DFT results

TiZrTe4 (P2/m), +2.4% uniaxial strain along [010]; rev-vdW-DF2; volume: 28.5 A^3/atom
Heusler CuRh2Sn (No. 225); rSCAN; calculated band gap: 0.00 eV